DFT results

| compound | system | functional | remark | log10 of the rate of crossing the barrier in s⁻¹ (from the gas at 1 Torr, per free site, 25 °C) | log10 of the rate of crossing the barrier in s⁻¹ (from the gas at 1 Torr, per free site, 250 °C) | log10 of the rate of crossing the barrier in s⁻¹ (from the gas at 1 Torr, per free site, 600 °C) | log10 of the rate constant of crossing the barrier in s⁻¹ (from the adsorbed state, 25 °C) |
|---|---|---|---|---|---|---|---|
| Si(100)(2×1)-H, one H atop each dimer atom | etch step (*Si)2(*SiH)SiH + CF2(g) → (*Si)2SiH-CF2-*SiH (CF2 inserting into the Si-Si dimer bond), 1.18 nm² surface cell | transition-state theory on rev-vdW-DF2//r2SCAN+rVV10 | r2SCAN+rVV10 missed its lab check on barriers | -4.0 | -1.7 | -0.3 | 4.3 |